First-principles data

compound & space group & case & theory & result & measured \\
\hline
MoCu & P-6m2 & on the lattice of MoIr & PBE & DOS within ~0.2 eV of E$_F$ 0.859 states/eV per atom; mean carrier speed at the Fermi energy 4.715 10⁵ m/s & - \\
Ba$_2$HfO$_4$ & I4/mmm, tetragonal & - & WC & volume per atom 16.5 Å^3/atom & - \\
Li2Pt5Zn5 & Cmm2 & -1.5% biaxial strain in the (001) plane, other dimensions held & PBEsol & DOS within ~0.4 eV of E$_F$ 0.342 states/eV per atom; energy relative to the unstrained structure 6.524 meV/atom; average in-plane stress (σ$_{xx}$ + σ$_{yy}$)/2 (tensile > 0) -4.300 GPa & - \\
germanium monoselenide & - & sheet, +1.5% equibiaxial in-plane strain & PBEsol & electron affinity 3.53 eV & - \\
GaSc$_3$O$_6$ & R-3, rhombohedral & 12 GPa & WC & theoretical bandgap 4.26 eV & - \\
Mn2Ni4ZnGe & C2/m & - & LDA & DOS within ~0.2 eV of E$_F$ 0.477 states/eV per atom; spin polarization near the Fermi level 0.32 %; largest atomic spin magnetic moment 3.437 μ_B & - \\
Al$_2$PAs & R-3m, rhombohedral & - & PBE+SOC & DOS within ~0.2 eV of E$_F$ 0.323 states/eV per atom; mean carrier speed at the Fermi energy 7.064 10⁵ m/s & - \\
Hf2ZrC3 & P2/m & - & PBEsol & DOS within ~0.4 eV of E$_F$ 0.146 states/eV per atom & - \\
Y$_2$Al$_5$N$_7$ & R-3m, rhombohedral & - & PET-MAD-S 1.6 (machine-learned potential) & enthalpy of formation -1.41 eV atom⁻¹ & - \\
cobalt & Im-3m, cubic & - & r²SCAN & magnetic moment 1.94 Bohr magnetons per atom & saturation moment per atom 1.41 μB (bcc) \\
TlNbS3 & Pnma & - & PBE & electron effective mass 0.65 m_e & - \\
CoCu$_2$ & I4/mmm, tetragonal & - & PBEsol & Drude ħω_p (c-axis component) 6.449 eV; ρ × λ (directional average) 7.160 10⁻¹⁶ Ω m²; basal-plane ρλ 6.695 10⁻¹⁶ Ω m²; ρ$_0$ × λ (∥ c) 8.316 10⁻¹⁶ Ω m² & - \\